Calculated properties

Formula & Symmetry & System & Theory & Result \\
\hline
CsCl-type nickel monoaluminide & - & Bi substituting for Ni, 1 in every 16 substituted & GAM & N(E) within ~0.4 eV of E$_{F}$ 0.392 states/eV per atom \\
Co4W2SiGe3 & Amm2 & - & DFT (LDA) & E$_{f}$ 0.07 eV atom⁻¹ \\
Sc5Al3N8 & P4mm & neutral Al-on-Sc antisite (site 1 of 4), 32-atom cell, from the pure elements & SevenNet-l3i5 (machine-learned potential) & formation energy 2.01 eV \\
Ca$_{5}$Mg & P-62m, hexagonal & neutral Ca vacancy defect (next to 10 Ca and 2 Mg), 36-atom host supercell & hybrid DFT (HSE06) & N(E) within ~0.4 eV of E$_{F}$ 0.832 states/eV per atom \\